First-principles data

CdSn4S8 (space group F-43m, no. 216)
functional: r2SCAN+U
volume per atom: 24 A^3/atom

SrPd2Pt3 (space group P6/mmm)
functional: r2SCAN meta-GGA
volume per atom: 19 A^3/atom

ScCu14Al (space group Pmm2, no. 25)
functional: r2SCAN meta-GGA
E_f: -0.1 eV/atom

TlCuZn10S12 (space group P3, no. 143)
functional: r2SCANh
magnetization M: 0.0 μB per atom

Ba8Pd2Au3 (space group C2/m, no. 12)
functional: r2SCAN+rVV10
ρ: 5.67 g/cm3
energy above the lowest-energy combination of other phases: 31 meV per atom
cohesion energy: 3.45 eV/atom
DOS at the Fermi level: 0.62 per eV per atom

MgNiIr5CdB2(110) surface (space group P42/mnm, no. 136)
functional: r2SCAN meta-GGA
surface energy: 2.0 J m-2

SrCdO2 (space group R-3m, no. 166)
functional: HSE06 with spin-orbit coupling where it matters, at 300 K
HSE06 electron DOS mass: 0.29 m0

Cs3Sc8Th3Se16 (space group R-3m, no. 166)
functional: DFT (PBEsol)
E_f: -1.7 eV/atom